{"compound": "amorphous SiO₂ surface bearing 4.1 OH groups per nm²", "system": "bis(cyclopentadienyl)ruthenium adsorbed on a full inhibitor layer of acetic acid (bound by AcOH + OH* → C2H3O2* + H2O; 3.4 per nm²), in-plane cell area 1.45 nm², pressure of the gas 10 Pa", "method": "transition-state theory on r2SCAN+rVV10", "remark": "not checked against measurements; one patch of a glass that a learned potential made; the slab has a lower form; with estimated vibrations", "log10(equilibrium coverage) of the molecularly adsorbed species at 250 °C, as a fraction of sites and with reactions neglected": -6.7}